First-principles data

Q: What does r2SCAN+D3(BJ)-ATM give for the point defect Va$_\text{V}^{0}$ in WV$_3$Ta$_2$ [R$\bar{3}$m] (24-atom supercell, elemental reference states)?
A: The defect formation energy is 3.8 eV.

Q: What does PBEsol give for the point defect v$_\text{Te}^{0}$ (next to 1 In, 2 La and 3 Sr) in InLaSr$_2$Te$_4$ [P2/m] (32-atom supercell, elemental reference states)?
A: The defect formation energy is 3.8 eV.

Q: What does HSE06 give for the point defect Ti$_\text{Al}^{0}$ (site 1 of 2) in Al$_3$Ru$_6$TaTi$_2$ [P$\bar{3}$m1] (36-atom supercell, elemental reference states) (remark: doubtful: it includes the strain energy of another functional's geometry)?
A: The defect formation energy is -0.5 eV.

Task: estimate the PBEsol result for the point defect N$_\text{i}^{0}$ in TaHf$_2$VC$_4$ [R$\bar{3}$m] (32-atom supercell, elemental reference states).
Answer: defect formation energy 1.8 eV

Q: What does PBEsol give for the point defect Ge$_\text{Ga}^{0}$ in Ga$_2$Sc$_2$GeO$_8$ [C2/m] (26-atom supercell, elemental reference states)?
A: The defect formation energy is 2.3 eV.

Task: estimate the BEEF-vdW result for the point defect v$_\text{Te}^{0}$ (3-fold site) in Hf$_3$PTe$_3$ [P2$_1$/m] (28-atom supercell, elemental reference states) (remark: doubtful: it includes the strain energy of another functional's geometry).
Answer: defect formation energy 2.8 eV

Task: estimate the r²SCAN result for the point defect v$_\text{Se}^{0}$ (3-fold site) in a sheet of Bi$_2$SSe$_2$ (35-atom supercell, elemental reference states).
Answer: defect formation energy 1.7 eV

Task: estimate the r2SCAN+rVV10 result for the point defect v$_\text{S}^{0}$ (site 2 of 3) in Sn$_2$Hf$_3$S$_3$Se$_7$ [P3m1] (45-atom supercell, elemental reference states).
Answer: defect formation energy 4.6 eV